Calculated properties

Formula; Symmetry; System; Theory; Remark; Result; experiment
Ba2CaNbO6; C2/m; -; r2SCAN; -; electronic density of states near the Fermi level (within about 0.2 eV) 0.932 states/eV per atom; -
monoclinic B2FeO4; C2/c, no. 15; neutral antisite B on the Fe sublattice, 28-atom host supercell; HSE06; not the ground state; "average outward breathing displacement of the defect's nearest neighbours -0.027 Å; largest displacement magnitude among host-lattice atoms 0.252 Å"; -
cubic Nd-Cu-In compound NdCu2In; Fm-3m, no. 225; -; r2SCAN; -; theoretical bandgap 0.00 eV; -
(311)-oriented body-centered cubic Ta surface; -; 4.5 Å thin film; vdW-DF2; -; E_vac − E_F 4.21 eV; Ta (Im-3m): work function 4.15 eV (one particular crystal face)
Mg2ZnS2Se; Cmc21; -; r2SCAN; -; reciprocal of the direction-averaged inverse hole effective mass 0.664 m_e; -
tetragonal ordered YNi2Sn0.5Ge1.5; P-4m2, no. 115; neutral antisite Ge on the Ni sublattice (site 2 of 3), 30-atom host supercell; r2SCAN; -; electronic density of states near the Fermi level (within about 0.4 eV) 0.447 states/eV per atom; -
tetragonal La-Y-Ag-Zn compound LaYAgZn; P4mm, no. 99; neutral Ag interstitial, 32 atoms per supercell, pure elements as reference; r2SCAN; -; defect formation energy 1.34 eV; -
Au12Ge; Im-3; -; WC; doubtful; electronic density of states near the Fermi level (within about 0.4 eV) 0.361 states/eV per atom; -
Mn2CoO6 (manganese cobalt oxide); -; neutral antisite Co on the Mn sublattice in a sheet, 27-atom host supercell; HSE06; not the ground state; "theoretical width of the largest electronic gap close to E_F 2.853 eV; theoretical E_gap (HOMO-LUMO) 2.853 eV; largest local magnetic moment (spin contribution) 2.798 Bohr magnetons"; -
TiCuAl5; R3m; neutral O interstitial, 28-atom cell; MS0; -; electronic density of states near the Fermi level (within about 0.4 eV) 0.519 states/eV per atom; -
hexagonal OSrTeZn; P63mc, no. 186; -; r2SCAN; -; average electron effective mass 0.22 m_e; -
TiRh2Sn; Immm; -; SG4; -; volume 15.3 Å³ per atom; -
tetragonal ordered Lu2Sn0.5Ge0.5Te; I-4, no. 82; -; OFR2; doubtful: the cell and its end members may not have kept one structure; energy relative to the composition-weighted average of Lu2GeTe and Lu2SnTe in their I-42d forms -2.123 meV atom⁻¹; -
tetragonal ZrGaSe (zirconium gallium selenide); P4/nmm, no. 129; neutral antisite Se on the Ga sublattice, 24-atom host supercell; r²SCAN+SOC; -; electronic density of states near the Fermi level (within about 0.4 eV) 0.283 states/eV per atom; -
tetragonal Bi7O4S8Sc; I4mm, no. 107; -; r²SCAN+D3(BJ); -; "mass density 7.138 g cm⁻³; mean NN distance 2.441 Å; a 5.532 Å; c lattice constant 27.80 Å; mean bond length at the Bi site for 4-fold coordination 2.560 Å; mean bond length at the Sc site for 4-fold coordination 2.117 Å"; -
orthorhombic ordered In0.75Ga0.25P0.75Sb0.25; Amm2, no. 38; neutral Ga interstitial, 32 atoms per supercell, pure elements as reference; HSE06; doubtful: it includes the strain energy of another functional's geometry; defect formation energy 2.73 eV; -
tetragonal BeCd3S4 (beryllium cadmium sulfide); I-42m, no. 121; Br atom occupying a S lattice site, dopant: Br, 5%; r2SCAN; -; "a 5.678 Å; c lattice constant 11.19 Å; average distance from the dopant site to its nearest neighbor 2.532 Å; relative change in mean atomic volume 2.246 %"; -
hexagonal La3TiAlS7 (lanthanum titanium aluminum sulfide); P63, no. 173; Se atom occupying a S lattice site (site 3 of 3), 1-in-14 replacement; HSE06; doubtful: the cells may be in different spin or electronic states, so their differences needn't come from the stated change; energy of substitution 0.16 eV; -
Sc3NO3; P21/m; Cl substituting for O (site 3 of 3), 1 in 12; SevenNet-l3i5 (machine-learned potential); -; energy of substitution 3.96 eV; -
cubic VCrMnSi (vanadium chromium manganese silicide); F-43m, no. 216; (110) facet, 8.0 Å thin film; r2SCAN; doubtful; γ_surf 2.29 J/m^2; -
cubic CaYAuGe (calcium yttrium gold germanide); F-43m, no. 216; (110) facet, 5.0 Å thin film; r2SCAN; -; electron affinity χ 2.75 eV; -
rhombohedral Ge7SiSn6; R3m, no. 160; -; HSE06; -; theoretical E_gap (HOMO-LUMO) 0.000 eV; -
tetragonal Fe4Al3Si (iron aluminum silicide); P4/mmm, no. 123; In atom occupying an Al lattice site (14-fold site), 1-in-12 replacement; PBEsol; -; "a 2.819 Å; c lattice constant 11.44 Å; mean dopant-site bond length (CN = 14) 2.684 Å; relative change in mean atomic volume 1.999 %"; -
CrIr2Zn; P4/mmm; (110) surface, 9.6 Å film; vdW-DF-cx; doubtful: it includes the strain energy of another functional's geometry; γ_surf 3.19 J/m^2; -
hexagonal TiS2 (titanium sulfide); P63mc, no. 186; -; rVV10; -; formation energy -1.44 eV per atom; TiS2 (hexagonal, P-3m1): formation enthalpy -407.1 kJ/mol (298 K)
tetragonal Ca-Mg-Au-Al compound Ca2MgAu3Al4; P-4m2, no. 115; neutral antisite Mg on the Al sublattice (site 2 of 3), 30-atom host supercell; PBEsol; -; electronic density of states near the Fermi level (within about 0.4 eV) 0.505 states/eV per atom; -
rhombohedral Ti-Co-Pd compound Ti4Co3Pd; R-3m, no. 166; -; LDA; -; "electronic density of states near the Fermi level (within about 0.4 eV) 1.396 states/eV per atom; spin polarisation near the Fermi level 0.66 %; largest local magnetic moment (spin contribution) 0.207 Bohr magnetons"; -
β-O7Si2Y2; C2/m, no. 12; Au atom occupying a Si lattice site, 1-in-6 replacement; B1WC; -; "theoretical width of the largest electronic gap close to E_F 2.341 eV; theoretical E_gap (HOMO-LUMO) 1.821 eV; total spin moment m_s of the cell 1 Bohr magnetons; largest local magnetic moment (spin contribution) 0.481 Bohr magnetons"; -
(100)-oriented monoclinic CCl2Eu2N2 surface; C2/m, no. 12; 9.4 Å thin film; r2SCAN; -; theoretical bandgap 0.45 eV; -
(11-20)-oriented rhombohedral Co-Pd-Ni compound Co2PdNi4 surface; R-3m, no. 166; 5.0 Å thin film; MACE-MPA-0 (machine-learned potential); -; γ_surf 2.15 J/m^2; -
orthorhombic ordered BaLaSb0.75As0.25; Amm2, no. 38; -; r2SCAN; -; "polycrystalline transverse sound velocity 1.710 km s⁻¹; θ_D from the mean sound velocity 169.8 K"; -
rhombohedral YSc5InN7 (yttrium scandium indium nitride); R3m, no. 160; neutral vacancy on the Sc sublattice (site 4 of 5), 42 atoms per supercell, pure elements as reference; r²SCAN+rVV10; -; defect formation energy 10.45 eV; -